Crystal & Symmetry & Theory & V/N [A^3/atom] \\
\hline
NSc$_2$Ta$_2$ & No. 12 & r2SCAN & 16.7 \\
Pt$_5$Rh$_3$Zn$_4$ & No. 123 & r2SCAN & 14.1 \\
B$_2$FeO$_6$Ti & No. 1 & r2SCAN+U & 10.5 \\
Fe2PdS4 & Fd-3m & r2SCAN+rVV10 & 16.0 \\
GaNbWO6 & Pbcn & r2SCAN & 10.8 \\
O$_6$TiW$_2$ & No. 65 & r2SCAN+U & 11.8 \\
NiPd$_3$Te & No. 139 & r2SCAN & 16.3 \\
Al$_3$NiO$_6$ & No. 146 & r2SCAN & 8.7 \\